DFT results

Li₂TaO₃ (C2/m, #12) | r2SCAN | bulk modulus: 119 GPa
Ni2PtZn (P4/mmm) | r2SCAN | magnetic moment: 0.35 μB per atom